Relaxed structures from a DFT study of Ir on Al's site in GaAl7N8 (Cm)

They can include metastable forms and reference structures, such as a clean host or a free molecule. Learned potentials proposed many of the starting structures, and made any amorphous part.

A periodic cell (Al55Ga8IrN64, charge +3, atomic moments summing to 0.8 μB), relaxed in r2SCAN:
128
Lattice="-10.0192 -6.2314 0.0014 10.0192 -6.2314 -0.0014 -0.0004 -6.2314 10.7936" pbc="T T T"
N -1.886 -9.358 0.005
N 8.075 -6.218 -0.001
N -1.932 -3.112 0.001
Al -2.516 -10.9 0.909
N 0.697 -10.875 0.924
Ir 2.659 -10.879 0.9
Al -7.554 -7.869 0.947
N -4.395 -7.77 0.927
Al -2.496 -7.804 0.917
N 0.611 -7.819 0.923
Al 7.53 -7.778 0.916
N 5.62 -7.736 0.927
N -4.451 -4.698 0.92
Al -2.485 -4.671 0.911
Al 2.496 -4.67 0.907
N 5.621 -4.703 0.922
N 0.6 -4.641 0.922
N 0.598 -1.592 0.925
Al 2.476 -7.682 0.954
Al -5.012 -10.904 2.702
N -1.879 -10.899 2.688
N 3.14 -10.93 2.749
N -6.911 -7.79 2.701
Al -5.002 -7.8 2.708
N -1.9 -7.797 2.701
Al -0.012 -7.784 2.712
N 3.115 -7.785 2.702
Al 5.022 -7.772 2.714
N 8.114 -7.788 2.701
Al 10.001 -7.8 2.709
Al -4.895 -4.671 2.742
N -1.921 -4.67 2.702
Al -0.008 -4.672 2.705
N 3.106 -4.679 2.693
Al -0.008 -10.898 2.769
Al -2.49 -12.46 3.602
N 0.588 -12.467 3.599
Al 2.457 -12.548 3.65
Al -7.505 -9.366 3.607
N -4.417 -9.351 3.595
Al -2.517 -9.346 3.597
N 0.633 -9.343 3.565
N 5.605 -9.333 3.602
Al 7.518 -9.337 3.605
N -4.384 -6.243 3.565
Al -2.476 -6.24 3.609
N 0.59 -6.232 3.594
Al 2.492 -6.213 3.604
N 5.638 -6.222 3.557
N 0.62 -3.116 3.558
Al 2.495 -9.268 3.659
Ga -5.005 -12.461 5.394
N -1.903 -12.462 5.397
Al -0.008 -12.464 5.414
N 3.062 -12.457 5.398
N 3.119 -9.353 5.405
N -6.911 -9.345 5.399
Al -5.001 -9.347 5.395
N -1.956 -9.348 5.391
Ga -0.014 -9.346 5.417
Al 5.03 -9.345 5.411
N 8.065 -9.347 5.397
Ga 10.014 -9.349 5.396
Ga -5 -6.232 5.41
N -1.899 -6.232 5.401
Al 0.004 -6.231 5.4
N 3.058 -6.237 5.393
Al -2.5 -14.018 6.3
N 0.621 -13.99 6.317
Al 2.508 -14.025 6.295
Al -7.51 -10.905 6.279
N -4.395 -10.871 6.314
Al -2.503 -10.908 6.297
N 0.617 -10.937 6.318
Al 2.505 -10.903 6.312
N 5.626 -10.873 6.321
Al 7.519 -10.909 6.3
N -4.394 -7.823 6.317
Al -2.501 -7.785 6.298
N 0.623 -7.756 6.319
Al 2.511 -7.791 6.301
N 5.626 -7.817 6.318
N 0.621 -4.706 6.32
N -1.897 -14.023 8.098
Al -0.007 -14.007 8.083
N 3.117 -14.015 8.097
N -6.903 -10.907 8.094
Al -4.996 -10.91 8.078
N -1.898 -10.909 8.092
Al 0 -10.906 8.093
N 3.111 -10.9 8.099
Al 5.013 -10.902 8.097
N 8.12 -10.91 8.096
Al -4.999 -7.776 8.085
N -1.899 -7.78 8.096
Al -0.007 -7.798 8.085
N 3.12 -7.801 8.102
Al 5.025 -7.801 8.089
Al -0.016 -4.679 8.08
Al 2.466 -15.573 8.869
Al -7.526 -12.475 8.898
N -4.388 -9.346 8.939
Al -2.491 -15.584 8.984
N 0.596 -15.582 8.987
N -4.413 -12.463 8.98
Al -2.501 -12.465 8.97
N 0.617 -12.465 8.959
Al 2.511 -12.452 8.987
N 5.601 -12.462 8.996
Al 7.501 -12.458 8.979
Al 2.486 -9.355 8.986
Al -2.471 -9.346 8.972
N 0.583 -9.345 8.995
N 5.637 -9.348 8.96
N 0.627 -6.23 8.952
Al -0.014 -15.522 10.755
N 3.044 -15.533 10.759
N -6.882 -12.501 10.791
Al -4.89 -12.492 10.771
N -1.986 -12.467 10.791
N 3.104 -12.455 10.789
Ga -0.023 -12.446 10.78
Al 5.011 -12.443 10.785
Al -0.015 -9.359 10.786
Ga 5.006 -9.357 10.784
Ga -4.863 -9.303 10.767
N 3.049 -9.346 10.786
Ga -0.021 -6.284 10.752

A periodic cell (Al55Ga8IrN64, charge -2, atomic moments summing to 1.6 μB), relaxed in r2SCAN:
128
Lattice="-10.0192 -6.2314 0.0014 10.0192 -6.2314 -0.0014 -0.0004 -6.2314 10.7936" pbc="T T T"
Ga -5.036 -9.33 0.018
N 3.112 -6.184 0.008
Al 5.018 -6.228 0.006
N 3.034 -3.095 0.02
Ga -0.01 -0.025 0.005
Al -2.452 -10.896 0.904
N 0.291 -10.851 0.9
N -4.365 -7.755 0.936
Al -2.492 -7.788 0.908
N 0.618 -7.808 0.918
Al 2.523 -7.783 0.886
N 5.633 -7.753 0.932
Al 7.512 -7.799 0.902
N -4.367 -4.699 0.92
Al -2.489 -4.667 0.901
N 5.645 -4.697 0.919
N 0.615 -4.646 0.925
Al 2.513 -4.649 0.909
N 0.571 -1.626 0.926
Al -7.543 -7.673 0.956
Ir 2.369 -11.221 1.107
Al -4.992 -10.904 2.694
N -1.926 -10.902 2.733
Al -0.001 -10.931 2.705
N -6.873 -7.837 2.733
Al -4.998 -7.787 2.704
N -1.879 -7.8 2.703
Al 0.016 -7.805 2.692
N 3.117 -7.767 2.7
Al 5.017 -7.791 2.699
N 8.118 -7.792 2.701
Al 10.012 -7.796 2.703
Al -4.953 -4.666 2.714
N -1.886 -4.67 2.702
Al 0.01 -4.676 2.7
N 3.121 -4.683 2.705
N 3.262 -10.86 2.977
Al 2.456 -12.448 3.466
Al -2.493 -12.464 3.605
N 0.537 -12.488 3.635
Al -7.49 -9.358 3.599
N 0.629 -9.355 3.562
N -4.412 -9.35 3.606
Al -2.516 -9.349 3.598
Al 2.531 -9.321 3.608
N 5.644 -9.324 3.609
Al 7.523 -9.341 3.595
N -4.344 -6.243 3.563
Al -2.468 -6.239 3.596
N 0.596 -6.237 3.597
Al 2.504 -6.228 3.588
N 5.631 -6.231 3.563
N 0.626 -3.126 3.566
N -1.918 -12.465 5.414
Al -0.008 -12.469 5.413
N 3.021 -12.473 5.367
Ga 4.965 -12.462 5.367
N -6.915 -9.356 5.4
Al -5.01 -9.342 5.398
N -1.96 -9.343 5.4
Ga -0.005 -9.349 5.39
N 3.104 -9.321 5.419
Al 5.005 -9.344 5.39
N 8.064 -9.349 5.401
N -1.897 -6.23 5.402
Al 0.006 -6.233 5.396
N 3.048 -6.227 5.392
Ga 5.004 -6.23 5.394
Ga -0.003 -3.12 5.398
Al -2.508 -14.019 6.308
N 0.604 -13.995 6.322
Al 2.5 -14.015 6.276
Al -7.514 -10.899 6.301
N -4.395 -10.869 6.315
Al -2.504 -10.905 6.306
N 0.613 -10.936 6.317
Al 2.512 -10.906 6.279
N 5.612 -10.875 6.31
Al 7.504 -10.911 6.299
N -4.402 -7.813 6.314
Al -2.512 -7.782 6.302
N 0.606 -7.756 6.318
Al 2.501 -7.788 6.299
N 5.622 -7.821 6.318
N 0.61 -4.711 6.323
Al -5.017 -14.014 8.099
N -1.895 -14.021 8.094
Al 0.005 -14.02 8.095
N 3.102 -14.009 8.052
Al 4.994 -14.026 8.094
N -6.903 -10.892 8.076
Al -5.003 -10.898 8.099
N -1.88 -10.903 8.092
Al 0.018 -10.902 8.095
N 3.1 -10.894 8.093
Al 4.995 -10.899 8.091
N 8.108 -10.908 8.093
Al 10.013 -10.906 8.104
N -1.901 -7.781 8.091
Al -0.001 -7.786 8.098
N 3.109 -7.795 8.064
N -4.368 -9.346 8.942
N 0.622 -6.234 8.949
Al -2.51 -15.574 8.992
N 0.587 -15.574 8.974
Al 2.502 -15.566 8.991
Al -7.495 -12.457 8.963
N -4.375 -12.457 8.966
Al -2.491 -12.459 8.98
N 0.632 -12.462 8.951
Al 2.537 -12.467 8.997
N 5.586 -12.46 8.983
Al 7.488 -12.465 8.987
Al -2.488 -9.346 8.989
N 0.596 -9.344 8.99
Al 2.507 -9.327 9.007
N 5.615 -9.343 8.955
N -6.776 -12.659 10.622
N 3.107 -15.401 10.682
Ga 4.965 -15.578 10.792
N -1.925 -15.548 10.773
Al -0.007 -15.546 10.768
Al -4.961 -12.465 10.78
N -1.945 -12.459 10.785
Ga 0.008 -12.46 10.79
N 8.028 -12.485 10.773
N -1.9 -9.353 10.786
Al 0.004 -9.359 10.791

A periodic cell (Al55Ga8IrN64, charge -2, atomic moments summing to 1.6 μB), relaxed in r2SCAN:
128
Lattice="-10.0192 -6.2314 0.0014 10.0192 -6.2314 -0.0014 -0.0004 -6.2314 10.7936" pbc="T T T"
Ga 4.976 -9.354 0.017
Ga -5.014 -9.339 0.017
Ga -9.921 -6.187 0.028
N 3.121 -6.219 0.012
Al 5.03 -6.231 0.011
N 3.054 -3.174 0.006
Ir -7.463 -5.073 0.682
Al -2.442 -10.899 0.906
Al -7.523 -7.819 0.925
N -4.345 -7.771 0.948
Al -2.477 -7.789 0.912
N 0.612 -7.793 0.929
Al 2.51 -7.778 0.918
N 5.651 -7.752 0.931
Al 7.539 -7.784 0.898
N -4.342 -4.7 0.925
Al -2.474 -4.662 0.908
Al 2.516 -4.694 0.913
N 5.659 -4.703 0.923
N 0.619 -4.643 0.928
N 0.597 -1.624 0.929
N 0.383 -10.796 0.965
Al 0.004 -14.015 2.698
Al -4.986 -10.906 2.695
N -1.923 -10.895 2.739
Al -0.007 -10.888 2.725
Al 4.987 -10.899 2.685
N -6.888 -7.814 2.717
Al -4.998 -7.784 2.702
N -1.886 -7.787 2.713
Al 0.008 -7.789 2.703
N 3.114 -7.763 2.714
Al 5.016 -7.789 2.696
N 8.126 -7.791 2.706
N -1.877 -4.665 2.707
Al 0.016 -4.666 2.705
N 3.125 -4.679 2.708
N 3.156 -10.862 2.86
Al 2.493 -12.438 3.525
Al -2.49 -12.462 3.604
N 0.581 -12.463 3.604
Al -7.488 -9.351 3.601
N -4.417 -9.346 3.607
Al -2.518 -9.34 3.602
N 0.617 -9.329 3.582
Al 2.516 -9.334 3.593
N 5.619 -9.336 3.597
Al 7.507 -9.344 3.589
N -4.372 -6.228 3.558
Al -2.487 -6.224 3.596
N 0.596 -6.225 3.603
Al 2.502 -6.223 3.596
N 5.635 -6.233 3.564
N 0.632 -3.111 3.565
N -1.9 -12.463 5.407
Al 0.011 -12.464 5.395
N 3.036 -12.478 5.383
Ga 4.984 -12.459 5.38
N -6.911 -9.355 5.399
Al -5.006 -9.344 5.401
N -1.965 -9.341 5.405
Ga -0.01 -9.341 5.401
N 3.101 -9.331 5.404
Al 5.002 -9.345 5.387
N 8.061 -9.346 5.395
Ga 10.014 -9.346 5.393
N -1.906 -6.227 5.402
Al 0 -6.226 5.399
N 3.05 -6.224 5.392
Ga 5.005 -6.232 5.396
Al -2.505 -14.016 6.305
N 0.614 -13.99 6.316
Al 2.51 -14.028 6.299
Al -7.516 -10.899 6.302
N -4.39 -10.87 6.316
Al -2.499 -10.906 6.306
N 0.619 -10.935 6.313
Al 2.518 -10.904 6.284
N 5.613 -10.87 6.317
Al 7.504 -10.906 6.302
N -4.405 -7.815 6.322
Al -2.515 -7.78 6.307
N 0.6 -7.752 6.316
Al 2.496 -7.793 6.285
N 5.625 -7.823 6.317
N 0.606 -4.702 6.322
N 3.104 -7.814 8.037
Al -5.022 -14.013 8.102
N -1.884 -14.016 8.088
Al 0.016 -14.024 8.096
N 3.106 -14.037 8.084
Al 5.002 -14.028 8.107
N -6.89 -10.905 8.068
Al -4.997 -10.902 8.102
N -1.874 -10.902 8.092
Al 0.023 -10.906 8.094
N 3.108 -10.913 8.088
Al 5.004 -10.902 8.1
N 8.106 -10.903 8.093
Al 10.01 -10.905 8.105
N -1.906 -7.79 8.093
Al -0.007 -7.794 8.097
N 0.601 -6.242 8.924
Al -2.498 -15.567 8.993
N 0.587 -15.578 8.986
Al 2.498 -15.614 9.031
Al -7.517 -12.468 8.952
N -4.362 -12.456 8.962
Al -2.483 -12.458 8.979
N 0.638 -12.464 8.952
Al 2.542 -12.479 9.003
N 5.603 -12.461 8.993
Al 7.515 -12.465 9.001
N -4.375 -9.349 8.958
Al -2.489 -9.35 8.996
N 0.604 -9.349 8.989
Al 2.516 -9.342 8.993
N 5.624 -9.34 8.957
N -6.703 -12.896 10.545
Al 0.002 -15.55 10.792
N -1.916 -15.549 10.777
N 3.086 -15.431 10.756
Al -4.929 -12.48 10.784
N -1.94 -12.456 10.787
Ga 0.009 -12.454 10.79
N 8.08 -12.471 10.782
Al 0.012 -9.352 10.788
N -1.887 -9.349 10.788

A periodic cell (Al27Ga4IrN32, charge -2, atomic moments summing to 1.6 μB), relaxed in r2SCAN with forces of up to 0.25 eV/Å left:
64
Lattice="-5.0094 -6.2314 -5.3961 5.0094 -6.2314 5.3961 -5.0098 -6.2314 5.3975" pbc="T T T"
Al -5.035 -7.791 -2.708
N -4.36 -9.342 -1.864
Al -2.503 -3.126 -1.884
Al -2.476 -9.333 -1.799
N -4.448 -6.246 -1.786
Al -2.54 -6.242 -1.803
N -6.811 -8.842 -0.313
Al -5.036 -12.435 0.001
Ga -4.983 -9.341 -0.002
N -1.889 -9.319 -0.008
N -1.976 -6.234 0.002
Ga -0.032 -6.209 -0.027
N -1.929 -3.094 -0.03
Al -0.028 -3.103 -0.024
Ir -7.417 -10.459 0.682
N -4.325 -10.943 0.923
Al -2.437 -10.891 0.904
N 0.402 -10.919 0.947
Al -2.494 -7.785 0.909
N 0.583 -7.769 0.919
N -4.376 -7.737 0.934
Al -2.515 -4.657 0.864
N 0.59 -4.62 0.902
N 0.597 -1.601 0.91
N -1.914 -13.97 2.602
N -1.901 -4.644 2.65
N -6.922 -14.014 2.7
Al -5.027 -13.993 2.68
Al -5.033 -10.903 2.678
N -1.916 -10.879 2.728
Al -0.015 -10.907 2.717
Al -5.009 -7.766 2.694
N -1.911 -7.776 2.697
Al -0.023 -7.772 2.697
Al -0.008 -4.649 2.685
N -6.875 -10.957 2.862
Al -2.546 -15.54 3.497
N 0.603 -9.331 3.549
N -4.391 -6.208 3.545
N -4.446 -15.552 3.554
N -4.381 -12.462 3.552
Al -2.491 -12.455 3.595
N -4.427 -9.327 3.582
Al -2.526 -9.323 3.595
Al -2.495 -6.182 3.624
N 0.583 -6.206 3.578
Al 2.483 -6.202 3.58
Al -4.934 -15.593 5.41
Al -0.022 -12.462 5.405
N -1.92 -12.371 5.41
N -1.973 -9.332 5.396
Ga -0.024 -9.325 5.382
N -1.873 -6.362 5.352
N 3.037 -6.221 5.354
Al 2.485 -7.763 6.242
Al -2.536 -13.942 6.314
Al -2.527 -10.862 6.298
N 0.602 -10.92 6.305
Al -2.522 -7.77 6.303
N 0.603 -7.748 6.302
N -1.896 -13.967 8.099
N -1.906 -10.888 8.085
Al -0.01 -10.891 8.087
Ga -0.009 -12.469 10.783

A periodic cell (Al55Ga8IrN64, charge -2, atomic moments summing to 1.6 μB), relaxed in r2SCAN:
128
Lattice="-10.0192 -6.2314 0.0014 10.0192 -6.2314 -0.0014 -0.0004 -6.2314 10.7936" pbc="T T T"
Al 0.084 -9.385 0.016
Ga -5.007 -9.344 0.012
Al -5.024 -6.232 0.015
N 3.111 -6.161 0.012
Al 5.014 -6.234 0.012
Ga -4.962 -3.118 0.001
Al 0.015 -3.119 0.001
N 3.058 -3.127 0.006
Ga 0.004 -0.024 -0.001
Ir 2.586 -10.52 0.68
Al -2.447 -10.903 0.905
Al -7.511 -7.791 0.916
N -4.364 -7.763 0.933
Al -2.479 -7.799 0.9
N 0.602 -7.793 0.924
Al 7.531 -7.796 0.908
Al 2.496 -7.736 0.926
N 5.659 -7.747 0.943
N -4.336 -4.723 0.933
Al -2.471 -4.679 0.908
Al 2.511 -4.657 0.913
N 5.657 -4.704 0.923
N 0.615 -4.638 0.928
N 0.613 -1.615 0.934
N 0.396 -10.934 0.953
Al -4.99 -10.909 2.694
N -1.921 -10.908 2.735
Al -0.005 -10.922 2.717
N -6.904 -7.811 2.713
Al -5.004 -7.787 2.697
N -1.891 -7.798 2.706
Al 0.005 -7.801 2.696
N 3.125 -7.759 2.716
Al 5.017 -7.793 2.699
N 8.127 -7.8 2.708
Al -5.032 -4.687 2.689
N -1.878 -4.675 2.709
Al 0.013 -4.677 2.705
N 3.122 -4.678 2.707
Al 0.004 -1.564 2.704
N 3.155 -10.963 2.862
Al 2.518 -9.376 3.53
Al -2.494 -12.47 3.604
N 0.581 -12.483 3.616
Al 2.489 -12.48 3.587
Al -7.493 -9.357 3.599
N 0.614 -9.352 3.562
Al 7.501 -9.354 3.589
N -4.419 -9.348 3.601
Al -2.517 -9.35 3.598
N 5.609 -9.349 3.595
N -4.365 -6.243 3.562
Al -2.485 -6.237 3.595
N 0.594 -6.238 3.601
Al 2.501 -6.229 3.596
N 5.633 -6.235 3.567
N 0.629 -3.123 3.565
N -1.911 -12.468 5.408
Al -0.004 -12.469 5.4
N 3.043 -12.478 5.397
N -6.915 -9.356 5.395
Al 4.99 -9.352 5.385
N 8.053 -9.352 5.395
Al -5.007 -9.346 5.397
N -1.959 -9.348 5.401
Ga -0.001 -9.347 5.389
N 3.089 -9.334 5.388
Ga -5.027 -6.237 5.383
N -1.903 -6.234 5.402
Al 0.002 -6.233 5.397
N 3.049 -6.226 5.392
Ga 5.002 -6.235 5.397
Ga -0.012 -3.122 5.394
Al -2.517 -14.023 6.305
N 0.597 -13.995 6.313
Al 2.492 -14.024 6.278
Al -7.518 -10.907 6.298
N -4.394 -10.874 6.315
Al -2.502 -10.909 6.306
N 0.614 -10.94 6.312
Al 2.514 -10.901 6.284
N 5.61 -10.875 6.316
Al 7.502 -10.913 6.301
N -4.396 -7.823 6.318
Al -2.507 -7.789 6.305
N 0.609 -7.757 6.316
Al 2.506 -7.791 6.299
N 5.611 -7.829 6.32
N 0.604 -4.709 6.321
N 3.103 -14.001 8.024
Al -5.023 -14.018 8.108
N -1.907 -14.011 8.091
Al -0.008 -14.013 8.093
N -6.895 -10.901 8.063
Al -5.003 -10.904 8.101
N -1.878 -10.914 8.092
Al 0.02 -10.909 8.094
N 3.103 -10.891 8.088
Al 5 -10.904 8.1
N 8.103 -10.915 8.092
Al 10.007 -10.91 8.103
Al -5.026 -7.802 8.1
N -1.889 -7.788 8.09
Al 0.011 -7.784 8.098
N 3.101 -7.781 8.083
Al 2.472 -15.574 8.929
N 0.638 -12.464 8.949
N -4.346 -9.355 8.933
N 0.619 -6.233 8.948
Al -2.483 -15.575 9.001
N 0.567 -15.569 8.958
N -4.407 -12.46 8.991
Al -2.514 -12.46 8.99
Al 2.542 -12.471 8.997
N 5.59 -12.469 8.991
Al 7.497 -12.475 8.99
Al -7.498 -12.428 9.043
Al -2.47 -9.352 8.986
N 0.6 -9.348 8.991
Al 2.512 -9.331 8.998
N 5.633 -9.348 8.956
N 3.229 -15.122 10.521
N -1.885 -15.568 10.783
N -6.861 -12.631 10.753
N -1.941 -12.463 10.783
Ga 0.004 -12.458 10.783
N 8.048 -12.487 10.776
N -1.887 -9.353 10.791

A periodic cell (Al55Ga8IrN64, charge -4), relaxed in r2SCAN:
128
Lattice="-10.0192 -6.2314 0.0014 10.0192 -6.2314 -0.0014 -0.0004 -6.2314 10.7936" pbc="T T T"
Ga 4.984 -9.363 0.02
Ga -4.979 -9.34 0.038
Ga -9.854 -6.219 0.041
Al -4.97 -6.232 0.004
Ga 0.038 -6.221 0.013
N 3.153 -6.206 0.015
Al 5.082 -6.22 0.026
N -1.86 -3.13 -0.001
Al 0.041 -3.131 0.011
N 3.077 -3.111 0.025
Al -2.179 -10.894 0.908
N -0.078 -10.783 0.867
Al -2.486 -7.766 0.915
N 0.638 -7.787 0.929
Al 2.544 -7.828 0.907
N 5.67 -7.767 0.94
Al 7.555 -7.796 0.903
N -4.312 -4.707 0.915
Al -2.453 -4.663 0.903
Al 2.561 -4.663 0.911
N 5.742 -4.696 0.922
N 0.655 -4.649 0.938
Al -7.511 -7.653 0.952
N -4.345 -7.744 0.957
N 0.608 -1.665 0.952
Ir 2.068 -11.084 1.25
Al -4.92 -10.909 2.685
Al 0.123 -10.915 2.708
Al -9.996 -7.795 2.722
N -6.856 -7.826 2.733
Al -4.981 -7.779 2.715
N -1.854 -7.796 2.707
Al 0.038 -7.811 2.71
N 3.148 -7.781 2.705
Al 5.044 -7.806 2.704
N 8.148 -7.802 2.709
Al -4.874 -4.685 2.708
N -1.848 -4.673 2.711
Al 0.049 -4.677 2.71
N 3.167 -4.689 2.709
N -1.896 -10.906 2.804
N 3.398 -10.919 2.954
Al 2.43 -12.413 3.41
Al 2.492 -9.425 3.457
Al -2.451 -12.464 3.618
Al -7.452 -9.354 3.597
Al -2.478 -9.356 3.611
N -4.385 -9.343 3.617
N 0.594 -9.31 3.647
N 5.697 -9.328 3.613
Al 7.56 -9.339 3.604
N -4.281 -6.261 3.581
Al -2.424 -6.247 3.61
N 0.625 -6.232 3.609
Al 2.541 -6.245 3.585
N 5.66 -6.246 3.576
N 0.66 -3.135 3.581
N 0.516 -12.531 3.704
N -1.917 -12.471 5.447
Al -0.007 -12.476 5.448
N 3.029 -12.476 5.365
Ga 4.966 -12.455 5.356
N -6.894 -9.357 5.409
Al 4.992 -9.356 5.367
N 8.095 -9.352 5.412
Ga -9.99 -9.349 5.413
Al -4.987 -9.342 5.402
N -1.965 -9.337 5.434
Ga -0.007 -9.337 5.432
N 3.097 -9.339 5.375
N -1.864 -6.229 5.418
Al 0.04 -6.235 5.413
N 3.065 -6.231 5.395
Ga 5.021 -6.239 5.398
Al -2.507 -14.026 6.314
N 0.627 -14 6.346
Al 2.522 -14.01 6.285
Al -7.489 -10.905 6.313
N -4.386 -10.872 6.327
Al -2.496 -10.905 6.322
N 0.617 -10.938 6.342
Al 2.52 -10.905 6.263
N 5.629 -10.874 6.308
Al 7.522 -10.91 6.307
N -4.391 -7.807 6.321
Al -2.502 -7.776 6.317
Al 2.519 -7.812 6.284
N 5.625 -7.838 6.322
N 0.626 -7.75 6.344
N 0.634 -4.708 6.337
Al 0.012 -17.139 8.125
Al -5.019 -14.008 8.109
N -1.877 -14.011 8.088
Al 0.024 -14.019 8.105
N 3.122 -14.02 8.065
N -6.881 -10.897 8.083
Al -4.988 -10.9 8.114
N -1.859 -10.902 8.107
Al 0.041 -10.9 8.114
N 3.115 -10.899 8.087
Al 5.01 -10.902 8.091
N 8.122 -10.903 8.1
Al -5.007 -7.797 8.106
N -1.88 -7.788 8.095
Al 0.024 -7.782 8.116
N 3.116 -7.796 8.055
N 5.62 -9.341 8.946
N 0.645 -6.236 8.934
Al -2.511 -15.559 8.987
N 0.606 -15.565 8.975
Al 2.517 -15.589 9.014
N -4.349 -12.456 8.971
Al -2.474 -12.459 8.992
N 0.654 -12.463 8.965
Al 2.566 -12.472 9.007
N 5.611 -12.461 8.983
Al 7.523 -12.471 9.01
Al -7.475 -12.449 9.015
N -4.343 -9.347 8.951
Al -2.465 -9.344 9.005
N 0.623 -9.345 9.004
Al 2.543 -9.325 9.015
N -6.74 -12.674 10.633
N -1.948 -15.461 10.733
N 3.134 -15.429 10.693
Al -0.017 -15.495 10.756
N 8.078 -12.535 10.758
N -1.912 -12.444 10.792

A periodic cell (Al27Ga4IrN32, charge -4), relaxed in r2SCAN with forces of up to 0.29 eV/Å left:
64
Lattice="-5.0094 -6.2314 -5.3961 5.0094 -6.2314 5.3961 -5.0098 -6.2314 5.3975" pbc="T T T"
Al -5.06 -7.793 -2.671
Al -2.562 -6.162 -1.913
N -4.401 -9.351 -1.848
Al -2.524 -9.295 -1.814
N -4.483 -6.227 -1.753
N -6.889 -9.162 -0.064
N -1.976 -9.223 -0.051
Ga -9.882 -12.438 0.016
Al -4.827 -12.432 0.003
Ga -5.025 -9.376 0.02
Al -0.044 -9.279 -0.014
N -2.02 -6.204 -0.012
Ga -0.075 -6.214 -0.018
N -1.941 -3.097 0.02
Al -0.051 -3.135 -0.009
Ir -7.958 -11.251 0.725
N -4.258 -10.902 0.945
Al -2.23 -10.853 0.94
N 0.585 -7.774 0.92
N -4.423 -7.747 0.924
Al -2.55 -7.745 0.912
Al -2.54 -4.647 0.895
N 0.579 -4.649 0.909
N -0.096 -10.729 1.013
N 0.506 -1.692 0.96
N -6.912 -13.994 2.711
Al -5.028 -13.985 2.689
N -1.932 -14.003 2.732
Al -4.984 -10.887 2.692
Al -5.045 -7.802 2.679
Al -0.036 -7.757 2.709
N -1.931 -7.748 2.696
Al -0.018 -4.665 2.696
N -1.91 -4.641 2.671
Al -0.054 -10.872 2.783
N -6.788 -10.854 2.93
N -1.977 -10.869 2.863
N -4.468 -6.248 3.445
N 0.663 -6.204 3.545
N -4.463 -15.544 3.579
N -4.391 -12.467 3.578
N -4.423 -9.308 3.613
Al -2.539 -9.273 3.65
N 0.594 -9.301 3.605
Al 2.499 -9.345 3.589
Al 2.541 -6.215 3.59
Al -2.55 -15.61 3.665
Al -2.515 -12.458 3.654
Al -2.558 -6.109 3.725
N -1.581 -6.434 5.251
Al -0.035 -12.454 5.435
Ga -0.063 -9.269 5.432
N 3.058 -6.253 5.374
N -1.934 -12.414 5.46
N -2.008 -9.277 5.458
Al -2.527 -14.024 6.314
Al -2.54 -10.851 6.313
N 0.574 -10.897 6.315
Al 2.553 -7.772 6.322
Al -2.596 -7.554 6.336
N 0.681 -7.754 6.357
N -1.923 -14.012 8.1
N -1.918 -10.864 8.101
Al -0.027 -10.884 8.099
